Simulation summary

PET-OMAD-S (machine-learned potential) gives PbSi2N4 in P2_1/m, monoclinic a minimum optical phonon frequency ω_min at the Γ point (imaginary modes negative) of 27.94 cm^-1.